Computed values

Within optB88-vdW//rev-vdW-DF2, Co(CH2CHCH2)(CO)3* dissociation to Co(CH2CHCH2)(CO)2* and CO* on Co–Si-terminated CoSi(100) with an adlayer of 20.5 Co atoms nm⁻² (surface cell area 1.56 nm²) (remark: the same calculation in rev-vdW-DF2 missed its lab check on clean surfaces' barriers; an adsorbed state may be short-lived; it may split as it lands; the barrier may be far too high, as the top wasn't joined to the reactant; no saddle, as the path falls straight to the products) is found to have an energy of the proposed path's top above the adsorbed reactant of 0.34 eV.
Within r2SCAN+rVV10//rev-vdW-DF2, the reaction RuO4* → RuO3* + O* on Ru/Si-terminated CsCl-type RuSi(110) precovered with 14.4 Si per nm² (surface cell area 0.97 nm²) (remark: the same calculation in rev-vdW-DF2 missed its lab check on clean surfaces' barriers; the surface itself rearranges; the layer rearranges into a higher form than its reference, and a lower one may exist; it may split as it lands; the barrier may be far too high, as the top wasn't joined to the reactant; no saddle, as the path falls straight to the products; further bonds break past the saddle) is found to have an energy of the proposed path's top above the adsorbed reactant of 0.52 eV.
the reaction Ir(cod)* → Ir* + cod* on Ir(100) (cod: 1,5-cyclooctadiene) was studied in rev-vdW-DF2 (remark: this method missed its lab check; a much lower path may exist; no saddle was found on the path), where its energy of the proposed path's top above the adsorbed reactant equals 1.41 eV.
the reaction Al(CH3CH(CH2)CH3)Cl2* → AlCl2* + CH3CH(CH2)CH3* on Al-terminated NiAl(100) was studied in optB88-vdW//rev-vdW-DF2 (remark: the same calculation in rev-vdW-DF2 missed its lab check; the barrier may be far too high, as the top wasn't joined to the reactant; no saddle, as the path falls straight to the products), where its energy of the proposed path's top above the adsorbed reactant equals 0.59 eV and its energy of the proposed path's top relative to the gas-phase reactant equals -2.23 eV.
the reaction Ti(N(CH3)2)2Cl2* → Ti(CH3NCH2)(N(CH3)2)Cl2* + H* on Al-terminated γ-TiAl(110) precovered with 3.7 N(CH3)2 per nm² (1.37 nm² cell) was studied in RPBE//rev-vdW-DF2 (remark: may include the slab's own magnetism; the program warned about an electronic state; no saddle was found on the path; the reactant is unbound in this method, so this means little), where its energy of the proposed path's top above the adsorbed reactant equals 1.63 eV.